First-principles data

With PBEsol, we obtain for a Mg3Rh4V(1 1 0) slab (space group P4/mmm, tetragonal) (4.3 Å film) an electron work function of 3.90 eV.
With PBEsol, we obtain for a Ca2CuPd2(1 0 0) slab (space group Immm, orthorhombic) (6.4 Å film) an electron work function of 3.49 eV.
With PBEsol, we obtain for a PtSrZn(11-20) slab (space group P6_3/mmc, hexagonal) (4.3 Å film) an electron work function of 2.99 eV.
Calculations on a BaCuSr2(11-20) slab (space group R-3m, rhombohedral) (10.9 Å film) with LDA yield an electron work function of 2.68 eV.
With HSE06, we obtain for a SnZr3(1 1 1) slab (space group Pm-3m, cubic) (7.6 Å film) an electron work function of 4.02 eV.
Calculations on the (110) surface of TiTa2C2 (space group C2/c) (4.4 Å film) with HSE06 yield an electron work function of 3.21 eV.
Calculations on an AgAuBaMg(11-20) slab (space group R3m, rhombohedral) (7.1 Å film) with HSE06 yield an electron work function of 3.02 eV.
Calculations on a neutral selenium vacancy (Vac_Se) (next to 2 Mo and 1 V) in a sheet of MoPtSe6V (27-atom cell) with MS-PBEl yield an electron work function of 5.18 eV.